Computed values

Calculations on a freestanding (001)-oriented Hf0.5Zr0.5O2 thin film 6 cation layers thick, cut from the ferroelectric orthorhombic Pca2_1 phase (polar axis c, Hf and Zr in alternate planes, 1×2 cell, with 2 × (OH⁻ added on the positive face and H⁺ added on the negative face), doped with 2 N for O and 1 O vacancy per 53 Å² cell, dopants in the middle layers) with one-shot HSE06 on r2SCAN+rVV10 orbitals and geometries (remark: not checked against measurements; includes the doped film's leaving its phase) yield a solution energy (taking up NH3 and giving off H2O) of 2.316 eV per N.

With LDA on r2SCAN+rVV10 geometries, we obtain for an unsupported (-111) nanosheet comprising 6 cationic layers of m-ZrO2 (P21/c) (bare, doped with 2 N for O and 1 O vacancy per 44 Å² cell, dopants in the middle layers) (remark: not checked against measurements) a solution energy (taking up NH3 and giving off H2O) of 3.160 eV per N and a magnitude of the change on doping in the vacuum-level step of 0.21 eV.

With r2SCAN on r2SCAN+rVV10 geometries, we obtain for an unsupported (-111) nanosheet comprising 6 cationic layers of m-HfO2 (P21/c) (bare, doped with 2 N for O and 1 O vacancy per 44 Å² cell, dopants in the middle layers) (remark: not checked against measurements) a solution energy (taking up NH3 and giving off H2O) of 3.322 eV per N and a magnitude of the change on doping in the vacuum-level step of 0.31 eV.